DFT results

Compound; Symmetry; Case; Theory; Result
silver monoxide(101); P42/mmc, No. 131; 11.1 Å thick layer; GGA-PBEsol; N(E) within ~0.2 eV of EF 0.497 states/eV per atom
CrMoSi2(001); P21, No. 4; 14.1 Å thick layer; GGA-PBE; "N(E) within ~0.2 eV of EF 0.834 states/eV per atom; spin polarisation of the electronic states near the Fermi level 21.90 %; maximum atom-resolved spin moment 1.425 Bohr magnetons"